DFT results

* Ge6SnSe8 (R-3), +3.6% shear strain between [1-100] and [0001]: B3PW91 computed energy gap 1.24 eV
* monoclinic C14H24Ge2 (C2/m): HSE06+D3 computed energy gap 5.73 eV
* beta-cristobalite silica (I-42d), +1.2% biaxial strain parallel to (100): HSE06 computed energy gap 7.45 eV [lab value: unstrained SiO2 (amorphous, fused silica): band gap = 9.0 eV (298 K)]
* monoclinic Ba2TiO2S2 (P2_1/m): evGW0@r2SCAN computed energy gap 5.08 eV
* C10H10O4Te2 (P-1), at 0.5 GPa: GW (G0W0@r2SCAN) computed energy gap 4.53 eV
* orthorhombic CaNiSi2 (Cmmm): HISS computed energy gap 0.00 eV
* orthorhombic Hf5In (Cmmm): MS-PBEl computed energy gap 0.00 eV
* CaRhCoSnSi (Imm2): PBEsol computed energy gap 0.00 eV
* Rb2O8IBr (I-4m2), at 7.5 GPa: HSEsol computed energy gap 4.62 eV
* Ga3AlN3P (R3m): evGW@r2SCAN computed energy gap 1.15 eV
* monoclinic Si3CSe8 (C2): HSE06 computed energy gap 2.53 eV
* InGaAl2Sb4 (P222), +2.25% shear strain between [010] and [100]: r2SCAN-L computed energy gap 0.00 eV
* Zr2Fe8SiGe3 (Amm2), spins alternating (100) planes: HSE06 computed energy gap 0.00 eV
* monoclinic C2H4Sb4 (P2_1/c), -2% biaxial strain parallel to (010): rVV10 computed energy gap 0.00 eV
* rhombohedral KInI3 (R3): TASK computed energy gap 1.55 eV
* C5FeSe5 (C2/c): r2SCAN+rVV10 computed energy gap 1.70 eV
* orthorhombic Pt2Al (Pmma): HSE06 computed energy gap 0.00 eV
* orthorhombic C4H10NO5Re (Pca2_1), 2 GPa: HSE06+D3 computed energy gap 5.17 eV
* cubic MnIr2Sn (Fm-3m), lattice fixed to that of MnIr2Ga: r2SCAN computed energy gap 0.00 eV
* orthorhombic ordered Sn0.1Si0.4Ge0.5 (Imm2), [100], [001] shear strain component = +4.5%: GFN1-xTB (tight binding) computed energy gap 0.00 eV
* tetragonal Sc4ZrCd5 (P4/mmm), lattice fixed to that of Sc4ZrZn5: HSE12s computed energy gap 0.00 eV
* LiZrPdAl (P42/mmc): PBEsol computed energy gap 0.00 eV
* cubic Cr3Ge (Fm-3m), +1% biaxial strain parallel to (111): HSE06 computed energy gap 0.00 eV [lab value: unstrained Cr3Ge (A15, Pm-3n): band gap = 0 eV (a metal, no gap)]
* MgHg2SSe2 (P3m1), on the lattice of MgCd2SSe2: HSE06 computed energy gap 0.00 eV